formula & case & theory & remark & result \\
\hline
F-exchanged Si(111):H (one H per top Si atom) with 5.2 H per nm² converted to F & A = 1.15 nm² per surface cell & HSE06//r2SCAN+rVV10 & r2SCAN+rVV10 missed its lab check on level shifts & shift of the vacuum level from the unmodified surface (against the potential deep in the slab) 1.33 eV \\
reaction H$_2$SO$_4$ + Ga(OH)$_2$(AsH$_2$)(H$_2$O) → S(O)$_2$(OH)(OGa(OH)$_2$(H$_2$O)) + AsH$_3$ in aqueous solution & non-ionized species at 1 mol·L⁻¹ in pure water, solvent not modeled explicitly & ωB97M-V/C-PCM//B3LYP-D4 & checked against only a few measurements & Gibbs energy of reaction at 25 °C -43.3 kJ/mol \\
the reaction cyclo[CH(O)CHCHCHCHCH]* → cyclo[CCHCH(O)CHCHCH]* + H* on Rh(211) & - & harmonic transition-state theory on rev-vdW-DF2 & this method missed its lab check on barriers & log10 of the forward rate constant in s⁻¹ (200 °C) 5.4; log10 of the forward rate constant in s⁻¹ (300 °C) 6.8; log10 of the forward rate constant in s⁻¹ (400 °C) 7.7; log10 of the backward rate constant in s⁻¹ (300 °C, per site at unit coverages) 7.8 \\
the gas-phase silylation InF3 + SiH4 → In(SiH3)F2 + HF & - & PBE0-D3(BJ)//ωB97X-D3(BJ) & not checked against measurements & reaction enthalpy at 298 K -33.4 kJ/mol \\